HSE12 predicts that V substituting for Pd in TiPd2 (space group I4/mmm) (1 in 18) has a density of states N(E) averaged over approximately E_F ± 0.4 eV of 0.343 states/eV per atom, a spin polarization near the Fermi level of 0.16 %, a net spin magnetic moment per cell of 3.178 μB and a largest on-site spin moment of 2.501 μB.
PBEsol gives nickel incorporated on the cobalt sublattice (Ni_Co) in CoGa2 (space group Fddd, No. 70) (substituted fraction x = 1/12) a density of states N(E) averaged over approximately E_F ± 0.4 eV of 0.664 states/eV per atom.